formula & space group & case & functional & remark & result \\
\hline
SrCuScSe$_2$S & No. 63 & p-type carriers & HSE06 + spin-orbit coupling & - & highest power factor over relaxation time (300 K) 5.0 ×10¹⁰ W/(m K² s); highest power factor over relaxation time (600 K) 18 ×10¹⁰ W/(m K² s); highest power factor over relaxation time (900 K) 34 ×10¹⁰ W/(m K² s) \\
SrHI & P4/nmm & electrons & r2SCAN + spin-orbit coupling & - & highest power factor over relaxation time (with a coefficient of at least 100 microvolt per K, 600 K) 28 ×10¹⁰ W/(m K² s) \\
La$_2$BiCuS$_5$ & No. 62 & p-type carriers & HSE06 + spin-orbit coupling & - & highest power factor over relaxation time (with a coefficient of at least 100 microvolt per K, 300 K) 7.4 ×10¹⁰ W/(m K² s) \\
Bi2O2S & I4/mmm & holes & HSE06 + spin-orbit coupling & - & highest power factor over relaxation time (300 K) 140 ×10¹⁰ W/(m K² s); highest power factor over relaxation time (600 K) 190 ×10¹⁰ W/(m K² s); highest power factor over relaxation time (900 K) 210 ×10¹⁰ W/(m K² s) \\
gallium tantalate & No. 65 & CB electrons & r2SCAN + spin-orbit coupling & - & highest power factor over relaxation time (with a coefficient of at least 100 microvolt per K, 600 K) 13 ×10¹⁰ W/(m K² s) \\
IrSi$_3$P$_3$ & No. 4 & p-type carriers & HSE06 + spin-orbit coupling & - & highest power factor over relaxation time (300 K) 13 ×10¹⁰ W/(m K² s); highest power factor over relaxation time (600 K) 24 ×10¹⁰ W/(m K² s); highest power factor over relaxation time (900 K) 28 ×10¹⁰ W/(m K² s) \\
zinc tungstate & No. 14 & p-type carriers & r2SCAN + spin-orbit coupling & The undoped crystal's own electrons and holes change the coefficient by 10 μV/K or more up to 10¹⁸ per cm³ at 900 K, and the second set's often at heavier doping and lower temperature too. Those values hang on the gap, and on giving electrons and holes the same relaxation time. r2SCAN usually makes a gap too narrow. HSE06 gives these bands a gap of 2.03 eV & highest power factor over relaxation time (with a coefficient of at least 100 microvolt per K, 300 K) 3.7 ×10¹⁰ W/(m K² s) \\
BaRh$_2$B$_2$ & No. 139 & p-type carriers & r2SCAN + spin-orbit coupling & The undoped crystal's own electrons and holes change the coefficient by 10 μV/K or more up to 10²¹ per cm³ at 300 K, up to 10²¹ at 600 K and up to 10²¹ at 900 K, and the second set's often at heavier doping and lower temperature too. Those values hang on the overlap, and on giving electrons and holes the same relaxation time. r2SCAN can close a real gap & highest power factor over relaxation time (300 K) 4.0 ×10¹⁰ W/(m K² s); highest power factor over relaxation time (600 K) 8.3 ×10¹⁰ W/(m K² s); highest power factor over relaxation time (900 K) 11 ×10¹⁰ W/(m K² s) \\